atomic Ir adsorbed on Al/Ir-terminated IrAl(110) precovered with 15.6 Al per nm², 1.02 nm² cell
functional: rev-vdW-DF2
remark: this method missed its lab check on clean surfaces
E_form relative to bulk Ir: 0.08 eV
weakening of adsorption relative to the clean surface (positive if weaker): -1.63 eV

CH3CH(CH3)NCHCH adsorbed on Al-terminated NiAl(100)
functional: optB88-vdW//rev-vdW-DF2
remark: the same calculation in rev-vdW-DF2 missed its lab check
formation energy w.r.t. CH₄(g) + NH₃(g) + H₂(g): 2.29 eV

adsorbed SiHI₂ on Si-terminated TaSi₂(101̄2) carrying 9.2 pre-adsorbed Cl per nm², lateral cell area: 1.53 nm²
functional: optB88-vdW//rev-vdW-DF2
remark: the same calculation in rev-vdW-DF2 missed its lab check on clean surfaces; the surface itself rearranges; the layer rearranges into a higher form than its reference, and a lower one may exist; the layer has a lower arrangement that the search missed; may include a further rebuilding of the surface; the layer is metastable
formation energy w.r.t. HI(g) + SiH₄(g) + H₂(g): -0.93 eV

COOH on Ir(211) in the presence of preadsorbed acac (1.6 ligands/nm²), 1.82 nm² cell, acac: acetylacetonate
functional: optB88-vdW//rev-vdW-DF2
remark: the same calculation in rev-vdW-DF2 missed its lab check on clean surfaces; the layer has a lower arrangement that the search missed; the search may have missed a lower arrangement of the layer
formation energy w.r.t. H₂O(g) + CH₄(g) + H₂(g): 0.44 eV

Cp adsorbed on Si-terminated MnP-type RhSi(011) (axes b < a < c) precovered with 12.6 Si per nm², 1.58 nm² cell
functional: RPBE//rev-vdW-DF2
remark: the same calculation in rev-vdW-DF2 missed its lab check on clean surfaces; the search may have missed a lower arrangement of the layer
energy of formation from CH₄(g) and H₂(g): 6.67 eV
weakening of adsorption relative to the clean surface (positive if weaker): 0.22 eV

cyclo[CCHCH(O)CHCH]* on Pt(111)
functional: optB88-vdW//rev-vdW-DF2
remark: the same calculation in rev-vdW-DF2 missed its lab check
formation energy w.r.t. H₂O(g) + CH₄(g) + H₂(g): 6.45 eV

O vacancy near the interface between monoclinic ZrO₂(001) and amorphous SiO₂, ZrO₂ on top, 4.6 Å into the amorphous SiO2 from interface 2, at a site bonded to 2 Si, Fermi level at the VBM of monoclinic ZrO2, against O2 molecules
functional: r²SCAN
remark: one site in one model; not converged with the cell's size; not checked against measurements
formation energy for a defect charge of +2: 2.77 eV

V_Al near the interfaces of Si₃N₄ on polar-terminated Al₀.₂₅Ga₀.₇₅N, 5.8 Å into the Al0.25Ga0.75N from interface 1, the metal face, (0001), of Al0.25Ga0.75N against Si3N4, at a site bonded to 4 N, Fermi level at the VBM of Al0.25Ga0.75N, against fcc Al
functional: HISS
remark: one site in one model; the defect moves or rebonds away from this site; a hybrid's energy for a metal is a doubtful reference; not checked against measurements
formation energy for a defect charge of +4: 5.82 eV
formation energy for a defect charge of +3: 6.35 eV
formation energy for a defect charge of +2: 8.05 eV

atomic H adsorbed on Si-terminated Mo₃Si(110) precovered with 17.7 Si per nm², lateral cell area: 1.35 nm²
functional: optB88-vdW//rev-vdW-DF2
remark: the same calculation in rev-vdW-DF2 missed its lab check on clean surfaces; the surface itself rearranges; the layer rearranges into a lower form than its reference; the search may have missed a lower arrangement of the layer
energy of formation from H₂(g): -0.39 eV
weakening of adsorption relative to the clean surface (positive if weaker): -0.37 eV

an O vacancy in amorphous In-Ge oxide (In:Ge = 5:1), mean over 6 sites with 2 In + 1 Ge around the O site, Fermi level at the conduction band minimum, against ½O2
functional: HSE06
remark: a learned potential made the glass; not checked against measurements; some of its traps are shallow in r2SCAN, and may ionise in a larger cell; at some sites another trap is over 1 eV lower
energy of formation for charge state 0: 2.96 eV

O monovacancy near the interface of HfO₂-capped, Ga-terminated GaAs(001), 5.7 Å into the amorphous HfO2 from interface 2, the lower cation-terminated (001) face of GaAs against HfO2, at a site bonded to 3 Hf, Fermi level at the VBM of GaAs, against O2 molecules
functional: HISS
remark: one site in one model; not converged with the cell's size; not checked against measurements
formation energy for a defect charge of +1: 3.91 eV

atomic P adsorbed on Al/Cu-terminated θ-CuAl2(101)
functional: RPBE//rev-vdW-DF2
remark: the same calculation in rev-vdW-DF2 missed its lab check
energy of formation from PH₃(g) and H₂(g): -0.47 eV

molecule of O₂ occupying an interstice in an amorphous oxide of In and Ga in the atomic ratio 1:5, adjacent to a void, where the 0 charge state is a spin-triplet O₂ molecule with one O coordinated to In at 2.55 Å and the other to no cation, E_F at the conduction band edge, with respect to gaseous O₂
functional: DD-PBE0
remark: a learned potential made the glass; not checked against measurements, and a related check on crystals missed; without dispersion; one site in one model
energy of formation for charge state -1: -0.19 eV
energy of formation for charge state -2: -1.45 eV

fluorine incorporated in place of oxygen in an amorphous oxide of In, Ga and Zn in the atomic ratio 1:2:1, Fermi energy at the conduction band edge, ½F₂ and ½O₂ reference states, O site formerly bound to Ga (1.84 Å), Zn (1.92 Å), In (2.10 Å)
functional: HISS
remark: a learned potential made the glass; not checked against measurements; one site in one model; includes a lasting rearrangement of the glass
energy of formation for charge state +1: -0.58 eV

F on O's site in amorphous InGaZnO4, at an O site originally bonded to Ga at 1.82 Å, Zn at 2.01 Å, In at 2.11 Å, Fermi level at the conduction band minimum, against ½F2 and ½O2
functional: r²SCAN
remark: a learned potential made the glass; not checked against measurements; one site in one model; includes a lasting rearrangement of the glass
energy of formation for charge state +1: -0.82 eV

germanium vacancy close to the interface between SiO₂ and Si₀.₅Ge₀.₅(001) strained to the Si lattice constant, interface 2, 6.2 Å into the Si₀.₅Ge₀.₅, site coordinated by 2 Ge and 2 Si, Fermi level at the valence-band maximum of Si₀.₅Ge₀.₅, relative to Ge
functional: HSE06
remark: one site in one model; not converged with the cell's size; not checked against measurements
formation energy for a defect charge of +1: 3.62 eV
formation energy for a defect charge of -1: 3.50 eV
formation energy for a defect charge of -2: 3.94 eV

F on O's site in amorphous Ga-Zn oxide (Ga:Zn = 1:1), mean over sites, Fermi level at the conduction band minimum, against ½F2 and ½O2
functional: DD-PBE0
remark: a learned potential made the glass; not checked against measurements
energy of formation for charge state +1: 0.47 eV

AlH(CH₃) adsorbed on the mixed aluminum/rhodium-terminated (110) face of RhAl already carrying 15.8 aluminum adatoms per square nanometer, lateral cell area: 1.01 nm²
functional: rev-vdW-DF2
remark: this method missed its lab check on clean surfaces; the surface itself rearranges; an adsorbed state may be short-lived
formation energy relative to Al(s) and CH₄(g): 0.06 eV

molecule of O₂ occupying an interstice in an amorphous oxide of In and Zn in the atomic ratio 1:1, at a site beside a void where it rests at charge 0 as a triplet O2 molecule, with O bonded to In at 2.58 Å, and O bonded to Zn at 2.19 Å, Fermi level at the conduction band minimum, against O2 gas
functional: HISS
remark: a learned potential made the glass; not checked against measurements, and a related check on crystals missed; without dispersion; one site in one model; includes a lasting rearrangement of the glass
energy of formation for charge state -1: 0.44 eV

P_Si in the vicinity of the Si₄O₅N₂/Si(001) interface, 1.6 Å into the amorphous Si4O5N2 from interface 2, at a site bonded to 1 N + 3 O, Fermi level at the VBM of Si, against black P and Si
functional: r²SCAN
remark: one site in one model; includes a wider rearrangement of the stack; not checked against measurements
formation energy for a defect charge of 0: 3.74 eV
formation energy for a defect charge of -1: 4.82 eV

interstitial H near the interfaces of the Si(001)/SiO₂/Hf₀.₅Zr₀.₅O₂ stack, 2.3 Å into the amorphous Hf0.5Zr0.5O2 from interface 2, the first interface of SiO2 with Hf0.5Zr0.5O2, bonded to 1 O at charge +1, bonded to 2 Hf at charge -1, Fermi level at the VBM of Si, against H2 molecules
functional: HISS
remark: one site in one model; includes a wider rearrangement of the stack; not converged with the cell's size; not checked against measurements
formation energy for a defect charge of +1: -1.41 eV

atomic H adsorbed on Si-terminated C54-TiSi2(111) precovered with 5.9 I per nm², lateral cell area: 1.36 nm²
functional: rev-vdW-DF2
remark: this method missed its lab check on clean surfaces; the surface itself rearranges; the layer has a lower arrangement that the search missed
energy of formation from H₂(g): -0.24 eV
weakening of adsorption relative to the clean surface (positive if weaker): 0.02 eV

interstitial C near the interface of SiO2 on 4H-SiC(11-20), 4.6 Å into the amorphous SiO2 from interface 2, bonded to 1 O + 1 Si at charge +2, bonded to 1 O + 2 Si at charge -2, Fermi level at the VBM of 4H-SiC, against graphite
functional: HSE06
remark: one site in one model; includes a wider rearrangement of the stack; its rebonding leaves an atom further out short of a bond; not converged with the cell's size; not checked against measurements
formation energy for a defect charge of +2: 2.64 eV

interstitial F in amorphous In-Ga-Zn oxide (In:Ga:Zn = 2:3:1), at a site where it rests at charge -1 as a fluoride ion, with F bonded to Ga at 1.96 Å, Zn at 2.04 Å, Fermi level at the conduction band minimum, against ½F2
functional: r²SCAN
remark: a learned potential made the glass; not checked against measurements; one site in one model; includes a lasting rearrangement of the glass
energy of formation for charge state -1: -2.67 eV

interstitial O atom in the vicinity of the a-HfO₂/a-InGaZn₄O₇ interface, located 2.4 Å inside the amorphous HfO₂ layer from interface 1, coordinated by 3 Hf + 1 O at charge +2 and by 4 Hf at charge -2, Fermi level set to the amorphous InGaZn₄O₇ VBM, chemical potential from the O₂ molecule
functional: HSE06
remark: one site in one model; its depth differs with its charge; not checked against measurements
formation energy for a defect charge of +1: 0.12 eV

O interstitial (O_i) near the interface, o-Hf₀.₅Zr₀.₅O₂(100) on a-SiO₂, 3.0 Å into the orthorhombic Hf0.5Zr0.5O2 from interface 2, bonded to 1 Hf + 2 Zr at charge +1, bonded to 1 Hf + 2 Zr at charge -2, Fermi level at the VBM of orthorhombic Hf0.5Zr0.5O2, against O2 molecules
functional: HISS
remark: one site in one model; includes a wider rearrangement of the stack; the defect moves or rebonds away from this site; its depth differs with its charge; not checked against measurements
formation energy for a defect charge of +1: -0.63 eV

V_Si near the SiO₂/Si₀.₇₅Ge₀.₂₅(110) interface (Si₀.₇₅Ge₀.₂₅ pseudomorphic to Si), 8.7 Å from interface 1 on the Si₀.₇₅Ge₀.₂₅ side, 3×Ge + 1×Si neighbours, ε_F at the Si₀.₇₅Ge₀.₂₅ VBM, vs. Si
functional: r²SCAN
remark: one site in one model; not checked against measurements
formation energy for a defect charge of +2: 3.91 eV
formation energy for a defect charge of 0: 3.19 eV
formation energy for a defect charge of -1: 3.53 eV
formation energy for a defect charge of -2: 4.16 eV
formation energy for a defect charge of -3: 5.12 eV

SiHI₂ on Si-terminated tetragonal WSi₂(112) in the presence of preadsorbed fluorine (14.5 × 10¹⁴ atoms/cm²), lateral cell area: 1.24 nm²
functional: RPBE//rev-vdW-DF2
remark: the same calculation in rev-vdW-DF2 missed its lab check on clean surfaces; the surface itself rearranges; the layer rearranges into a higher form than its reference, and a lower one may exist; the layer has a lower arrangement that the search missed; may include a further rebuilding of the surface
formation energy w.r.t. HI(g) + SiH₄(g) + H₂(g): -0.25 eV

oxygen vacancy in amorphous tin–zinc oxide (Sn:Zn atomic ratio 2:1), site-averaged, Fermi level at the conduction band minimum (n-type limit), ½O₂ reference
functional: DD-PBE0
remark: a learned potential made the glass; not checked against measurements
energy of formation for charge state +2: 3.11 eV

Ru(tmm) adsorbed on Al/Ru-terminated RuAl(110), tmm: trimethylenemethane
functional: optB88-vdW//rev-vdW-DF2
remark: the same calculation in rev-vdW-DF2 missed its lab check
E_f [reference phases: Ru(s), CH₄(g), H₂(g)]: 3.92 eV

OC(O)CHCO on Rh(100)
functional: rev-vdW-DF2
remark: this method missed its lab check
formation energy w.r.t. H₂O(g) + CH₄(g) + H₂(g): 3.51 eV

Al-for-Ga substitution near the interface of pseudomorphic Al₀.₂₅Ga₀.₇₅N on GaN(0001), 6.2 Å into the GaN from interface 1, the Ga face, (0001), of GaN against Al0.25Ga0.75N, at a site bonded to 4 N, Fermi level at the VBM of GaN, against fcc Al and α-Ga
functional: r²SCAN
remark: one site in one model; not checked against measurements
formation energy for a defect charge of 0: -1.93 eV